* vacuum-separated HfO₂ (001) slab containing 12 cation layers and constructed from the monoclinic structure (space group P21/c), bare: LDA on r2SCAN+rVV10 geometries (remark: not checked against measurements) surface formation energy (mean of both faces) 1.98 J/m^2, E_rel (reference: bulk monoclinic P21/c) 272.0 meV per cation, absolute electrostatic potential energy difference between the vacuum regions on either side of the slab 0.00 eV
* gaseous SnCl(NMe2), name: chloro(dimethylamido)tin: ωB97M-V//ωB97X-D3(BJ) 2S+1 (ground state) 1
* gaseous RuO3F, name: fluorotrioxoruthenium: ωB97X-D3(BJ) highest O Hirshfeld spin population 0.53, F Hirshfeld spin population 0.02
* rhombohedral NbLiO₃ (space group No. 161), substitutional Ni impurity at the Li site (Ni_Li): DD-RSH-CAM (remark: this method missed its lab check on levels) zero-phonon line (ZPL) for electron capture at q = +2 4.69 eV, d_FC (electron capture, initial charge state +2) 1.08 eV, avg. phonon energy (e⁻ capture at q = +2) 79 meV, lower limit of the Huang-Rhys parameter for electron capture at q = +2 13.7, classical nonradiative multiphonon (NMP) barrier for electron capture in charge state +2 3.02 eV, peak emission energy E_em for electron capture at charge +2 (if radiative) 3.61 eV
* a-GaZnO (Ga:Zn = 5:1), H atom (neighbours Ga at 1.68 Å (which has 4 O), Ga at 1.97 Å (5 O); nearest O at 2.40 and 2.46 Å) at interstitial H (charge -1; as H on metal; nearest metals Ga at 1.7 Å, Ga at 2.0 Å, Ga at 2.5 Å, Zn at 2.9 Å and Ga at 3.1 Å): LAK on r2SCAN geometries (remark: such values missed their lab check, which had only other elements; a learned potential made the glass; usually not the lowest form at this charge) ²H quadrupole coupling constant C_Q 0.049 MHz, η_Q 0.58
* amorphous indium gallium zinc oxide with an atomic ratio of In:Ga:Zn = 5:1:6, O atom (bonded to 1 In and 3 Zn; 2.62 Å from the defect) at interstitial H (charge -1; as a hydroxyl; nearest metals Zn at 2.4 Å, Zn at 2.5 Å, In at 2.6 Å, In at 2.6 Å and In at 3.1 Å): LAK on r2SCAN geometries (remark: such values missed their lab check; a learned potential made the glass; it may ionize in a larger cell; metals trap two of the electrons, and in HSE06 such forms are almost never as stable as charge +1; includes a lasting rearrangement of the glass) electric quadrupole coupling constant C_Q of the O-17 nucleus -1.45 MHz
* free pair of neutral rubidium and platinum atoms, lowest electronic state found, spin-unrestricted: scalar-relativistic r2SCAN S² expectation value at an internuclear distance of 0.35 Å 8.78, S² expectation value at an internuclear distance of 0.4 Å 3.77, S² expectation value at an internuclear distance of 0.45 Å 0.76, S² expectation value at an internuclear distance of 0.5 Å 0.76, S² expectation value at an internuclear distance of 0.6 Å 0.76, S² expectation value at an internuclear distance of 0.7 Å 0.75
* aqueous cleavage of the Si-C bond of Si(OH)3-CH2OH (a cluster model of a low-k film, as made or after a plasma) by HF2⁻, 3 further explicit waters, etchant at 1 mol/L, associative path: ωB97M-V/SMD//B3LYP-D4 (remark: this method missed its lab check; B3LYP-D4 and ωB97M-V disagree, so the saddle may be misplaced) gas-phase electronic contribution to the activation free energy at 25 °C 11.1 kJ/mol, continuum solvation contribution to the Gibbs energy of activation at 25 °C 68.5 kJ/mol, ΔZPE‡ at 25 °C 4.8 kJ/mol, thermal correction to ΔH‡ at 25 °C (ZPE not included) 1.2 kJ/mol, entropy correction (-TΔS) to the Gibbs activation energy at 25 °C 48.3 kJ/mol
* reaction [Al(OH)₃–OSi(OH)₃]⁻(aq) + HF(aq) (Al–O cleavage, Al silicate cluster model), 3 further explicit waters, etchant at 1 mol/L, a path on which the metal first binds the new group: ωB97M-V/C-PCM//B3LYP-D4 (remark: this method missed its lab check; in ωB97M-V/SMD it lies below a neighboring minimum, so is no barrier from that side; includes the metal's uptake of water; the metal may hold too few waters; forms with a further bridge, which can be much lower, were left out) Gibbs free energy of TS3 (Al-O bond cleavage) relative to the separated reactants at 25 °C -7.0 kJ/mol
* substitutional Pt on the Se site in freestanding 2H-MoSe₂ monolayer: HSE06 (remark: a hybrid suits the metal reservoir poorly; not checked against measurements) formation energy when neutral (from fcc Pt and solid Se) 2.71 eV
* shorted capacitor of polar (Pca21) Hf0.5Zr0.5O2 (001) on W(110) and under Mo(110), 8 cation planes thick, ordered alloy, bcc W and bcc Mo strained to fit the film, abrupt single-domain model, polarization counted from cubic fluorite, polarized away from the top interface, at the interface that the polarization points away from: r2SCAN+rVV10 (remark: not checked against measurements) density of atomic contacts across the interface between film-side O and electrode-side Mo 18.9 per nm², shortest O(film)–Mo(electrode) distance 2.06 Å, average length of interfacial contacts between O atoms of the film and Mo atoms of the electrode 2.18 Å, density of atomic contacts across the interface between film-side Hf and electrode-side Mo 12.6 per nm², shortest Hf(film)–Mo(electrode) distance 2.95 Å, average length of interfacial contacts between Hf atoms of the film and Mo atoms of the electrode 3.42 Å
* diamond-cubic Ge (space group Fd-3m), interstitial Au, charge +1, no free-carrier scattering, 1e20 defects/cm³: HSE06 (partly with r2SCAN force constants) + T-matrix and Boltzmann transport (remark: the same calculation in r2SCAN missed its lab check on dopants that give free carriers; rough, as an atom is too loosely held to be harmonic) κ_L at 200 K 35.9 W/m-K, κ_L at 400 K 22.4 W/m-K, κ_L at 600 K 16.7 W/m-K
* clean (0001) face of Al₂O₃ in the alpha phase, Ga atom (bonded to 3 C, and to O of the surface) of intact adsorbed GaMe3, coverage 0.73 per nm²: HSE06 ΔSCF on r2SCAN+rVV10 geometries (remark: not checked against measurements; at best metastable, as a reacted form is lower) Ga 2p3/2 core-level shift (CLS) from gallium coordinated to 3 C in an isolated GaMe3 molecule -0.45 eV
* N at the (221)[1-10] Σ9 STGB of fcc Rh, interstitial, 2.31 solute atoms per nm²: PBEsol + Landauer transport (remark: the same calculation in r2SCAN missed its lab check on pure metals' clean boundaries; may not be converged) solute contribution to the specific grain boundary resistance 0.067 fΩ m², resistance-area product 0.474 fΩ m², mean electron reflection probability 51.5 %, area-normalised Landauer conductance, G/A 1.087 ×10¹⁵ S/m²
* an isolated pair of neutral He and Re atoms, lowest electronic state found, positive if the Re end is positive: scalar-relativistic r2SCAN dipole moment function μ(R) at R = 1.4 Å -0.59 D, dipole moment function μ(R) at R = 1.5 Å -2.49 D, dipole moment function μ(R) at R = 1.6 Å -2.36 D, dipole moment function μ(R) at R = 1.8 Å -2.03 D, dipole moment function μ(R) at R = 2 Å -1.67 D, dipole moment function μ(R) at R = 2.2 Å -1.34 D
* amorphous InGaZnO₄ with a low mass density of 5.53 g cm⁻³, H atom (neighbours Ga at 1.58 Å (which has 3 O), In at 2.13 Å (4 O); nearest O at 2.59 and 2.79 Å) at an O vacancy holding one H (charge 0; as H on metal; the missing O was bonded to 1 In and 2 Ga; nearest metals Ga at 1.7 Å, In at 2.3 Å, Ga at 2.5 Å, Ga at 3.5 Å and Zn at 3.6 Å): LAK on r2SCAN geometries (remark: not checked against measurements; a learned potential made the glass; it may ionize in a larger cell; this form is never the stable one in HSE06) ¹H isotropic hyperfine parameter a 53.9 MHz, ¹H A-tensor principal value (smallest by absolute value) 50.5 MHz, second-strongest principal hyperfine coupling to the hydrogen-1 nucleus 51.8 MHz, ¹H hyperfine interaction along the principal axis of strongest coupling 59.5 MHz
* non-crystalline SiO₂ with 4.1 surface OH groups per square nanometer, reaction O-[C5H13O2Si]* + Mo(NtBu)2(NMe2)2 → O-Mo(NtBu)2(NMe2)* + [C5H13O2Si]NMe2 (Mo(NtBu)2(NMe2)2 = bis(tert-butylimido)bis(dimethylamido)molybdenum) at a full inhibitor layer of trimethoxy(propyl)silane (bound by Si(nPr)(OMe)3 + H* → SiC5H13O2* + CH4O; 2.8 per nm²), 1.45 nm² cell, gas at 10 Pa: transition-state theory on r2SCAN+rVV10 (remark: not checked against measurements; from a constrained structure, not a true saddle; one patch of a glass that a learned potential made; the final products' energy is unknown; the slab has a lower form; with estimated vibrations) log10 of the net rate per site in s⁻¹ at 150 °C, ignoring competing reactions -55.8, log10 of the net rate per site in s⁻¹ at 250 °C, ignoring competing reactions -46.7, log10 of the net rate per site in s⁻¹ at 350 °C, ignoring competing reactions -40.5
* an adlayer of atomic P on Ru(0001), 1.02 nm² cell: optB88-vdW//rev-vdW-DF2 mean energy of formation per adsorbate from PH₃(g) and H₂(g) at 1.0 per nm² -2.18 eV, mean energy of formation per adsorbate from PH₃(g) and H₂(g) at 3.9 per nm² -2.10 eV, mean energy of formation per adsorbate from PH₃(g) and H₂(g) at 5.9 per nm² -1.96 eV, mean energy of formation per adsorbate from PH₃(g) and H₂(g) at 7.9 per nm² -1.92 eV, mean energy of formation per adsorbate from PH₃(g) and H₂(g) at 9.8 per nm² -1.76 eV, mean energy of formation per adsorbate from PH₃(g) and H₂(g) at 11.8 per nm² -1.59 eV
* gas-phase reaction TiH(NEt2)3 → Ti(NEt2)2 + HNEt2: PBE0-D3(BJ) absolute value of the TS imaginary frequency 1270 1/cm, R_TS(Ti-H) for bond breaking 1.863 Å, R_TS(Ti-N) for bond breaking 2.001 Å, N-H distance of the forming bond at the TS 1.317 Å
* SiH₂I₂(ads) → SiHI₂(ads) + H(ads) on Ni-terminated δ-Ni₂Si(100) (axes b < a < c): harmonic transition-state theory on r2SCAN+rVV10//rev-vdW-DF2 (remark: the same calculation in rev-vdW-DF2 missed its lab check on barriers; an adsorbate has partly split; it probably has a faster way to split) log10 of the forward rate constant in s⁻¹ at 200 °C 12.2, log10 of the forward rate constant in s⁻¹ at 300 °C 12.3, log10 of the forward rate constant in s⁻¹ at 400 °C 12.4
* amorphous indium gallium zinc oxide with an atomic ratio of In:Ga:Zn = 3:1:2, H atom (of a hydroxyl; nearest O at 0.981 and 1.83 Å; its O has Zn at 2.07 Å (which has 4 O), In at 2.12 Å (5 O)) at interstitial H (charge +1; as a hydroxyl; nearest metals Zn at 2.4 Å, In at 2.7 Å, In at 2.7 Å, In at 2.7 Å and Ga at 3.4 Å): HSE06 on r2SCAN geometries (remark: such values missed their lab check, which had only other elements; a learned potential made the glass) ²H quadrupole coupling constant C_Q 0.246 MHz, η_Q 0.09
* single Cu atom adsorbed on a pseudomorphic Nb bilayer on Mo(110): PBEsol (remark: the same calculation in r2SCAN+rVV10 missed its lab check on metal adatoms; the added element's arrangement is assumed) energy change on adsorbing an isolated atom on the surface (negative if bound) -3.738 eV
* reaction Ti(N(CH3)2)4(g) + 1/2 [Al(N(CH3)2)3]2(g) + 1/2 H2(g) → TiAl(s) + 4 HN(CH3)2(g) + 3 CH3NCH2(g): RPBE//rev-vdW-DF2 (remark: this method missed its lab check, putting depositions too far uphill) reaction energy from total electronic energies 4.16 eV, Δ_rG at 200 °C, p_i = 1 bar for every gas 0.12 eV, Δ_rG at 300 °C, p_i = 1 bar for every gas -0.68 eV, Δ_rG at 400 °C, p_i = 1 bar for every gas -1.47 eV
* gas-phase reaction ZnH(NiPr2) → ZnH2 + iPrN=CMe2: transition-state theory on PBE0-D3(BJ) (remark: not checked against measurements) common logarithm of the unimolecular rate coefficient in the high-pressure limit (s⁻¹), 200 °C -4.4, common logarithm of the unimolecular rate coefficient in the high-pressure limit (s⁻¹), 300 °C -1.3, common logarithm of the unimolecular rate coefficient in the high-pressure limit (s⁻¹), 400 °C 0.9